| Compound | Case | Functional | Result |
|---|---|---|---|
| bare α-Al2O3(0001) | recoil ejection of Al from the surface, kick along the outward normal to the Al atom, which has 3 Al-O bonds to the surface and is outermost, 1.37 nm² cell at 0 K, one trajectory after a recoil of 16.96 eV | r²SCAN molecular dynamics | local magnetic moment in the atomic spheres of the Al at 4.94 fs 0.00 μ_B; local magnetic moment in the atomic spheres of the Al at 10.31 fs 0.00 μ_B; local magnetic moment in the atomic spheres of the Al at 15.52 fs 0.22 μ_B; local magnetic moment in the atomic spheres of the Al at 23.02 fs 0.00 μ_B; local magnetic moment in the atomic spheres of the Al at 31.72 fs 0.00 μ_B; local magnetic moment in the atomic spheres of the Al at 40.14 fs 0.00 μ_B |
| adsorbate-free Al(110) | recoil ejection of Al from the surface, kick along the outward normal to the Al atom, which has 7 Al-Al bonds to the surface and is outermost, 0.90 nm² cell at 0 K, one trajectory after a recoil of 4.102 eV | r²SCAN molecular dynamics | local magnetic moment in the atomic spheres of the Al at 92.94 fs 0.00 μ_B; local magnetic moment in the atomic spheres of the Al at 116.28 fs 0.10 μ_B |